Calculated properties

| crystal | symmetry | functional | result |
|---|---|---|---|
| triclinic C<sub>14</sub>H<sub>13</sub>ClN<sub>2</sub>PdS | No. 2 | r2SCAN+rVV10 | nearest neighbours (H–C) 1.08 Å; nearest neighbours (N–N) 1.28 Å; nearest neighbours (N–C) 1.37 Å; nearest neighbours (C–C) 1.38 Å; nearest neighbours (C–S) 1.78 Å; nearest neighbours (Pd–C) 1.98 Å |
| orthorhombic Bi1 C1 Ge1 Sc4 | No. 63 | r2SCAN | nearest neighbours (Sc–C) 2.21 Å; nearest neighbours (Sc–Ge) 2.92 Å; nearest neighbours (Sc–Bi) 2.93 Å |
| CuPdF4 | Pc | r2SCAN | nearest neighbours (Cu–F) 1.87 Å; nearest neighbours (Pd–F) 2.15 Å |
| hexagonal Ca6 Ir1 Sb2 | No. 189 | r2SCAN+rVV10 | nearest neighbours (Ca–Ir) 2.98 Å; nearest neighbours (Ca–Sb) 3.17 Å |
| Mn3Cr(PO4)4 | Pm | r2SCAN+U | nearest neighbours (P–O) 1.50 Å; nearest neighbours (Mn–O) 1.84 Å; nearest neighbours (Cr–O) 1.92 Å |
| tetragonal Ag9 Ga2 Mg1 | No. 123 | r2SCAN | nearest neighbours (Ag–Ag) 2.87 Å; nearest neighbours (Ag–Ga) 2.87 Å; nearest neighbours (Mg–Ag) 2.90 Å |
| cubic Cu1 Ni1 Pd1 Zn1 | No. 216 | r2SCAN | nearest neighbours (Ni–Cu) 2.53 Å; nearest neighbours (Pd–Cu) 2.53 Å; nearest neighbours (Pd–Zn) 2.53 Å |
| monoclinic Au2 Ba7 N2 | No. 12 | r2SCAN | nearest neighbours (Ba–N) 2.52 Å; nearest neighbours (Ba–Au) 3.32 Å |